optB88-vdW gives Ca2MgTe2S (space group Immm) (remark: doubtful) an effective mass of electrons of 0.46 m_0. PBEsol gives cubic LiZrRuAs (space group F-43m) an effective mass of electrons of 0.37 m_0. HISS predicts that orthorhombic Ca3VO4 (space group Cmmm) (remark: not the ground state; doubtful) has an effective mass of electrons of 0.55 m_0. BEEF-vdW predicts that tetragonal Ca4BiTeSBr (space group I-4m2) (remark: doubtful) has an effective mass of electrons of 0.44 m_0. OFR2 gives Na3VS2Se2 (space group Fmm2) an effective mass of electrons of 1.02 m_0. PBEsol gives Cs2Na2OAt2 (space group I4/mmm) an effective mass of electrons of 0.25 m_0. TM gives orthorhombic Ca3SnSe4 (space group Cmmm) (remark: doubtful) an effective mass of electrons of 0.43 m_0. r2SCAN gives monoclinic K2Tl3InCl6 (space group C2) (remark: doubtful) an effective mass of electrons of 0.55 m_0. MVS gives tetragonal SnGe3Se8 (space group P-4) an effective mass of electrons of 0.58 m_0. MGGAC gives tetragonal CsRbGa2O4 (space group I-4) an effective mass of electrons of 0.38 m_0. LDA gives Ba3Sc4O9 (space group R-3m) (remark: doubtful) an effective mass of electrons of 1.56 m_0. r2SCAN gives rhombohedral MgAl2HfO6 (space group R3) an effective mass of electrons of 0.84 m_0. HLE17 predicts that Mg2CdZnO4 (space group P4mm) has an effective mass of electrons of 0.31 m_0. optB88-vdW gives rhombohedral K3Na3Sb2AsH3 (space group R3) an effective mass of electrons of 0.21 m_0. r2SCAN predicts that Sr2LaYAg2Se6 (space group Cm) has an effective mass of electrons of 0.44 m_0. HSE06 predicts that monoclinic CsNaIn2Br4 (space group P2/m) has an effective mass of electrons of 0.47 m_0.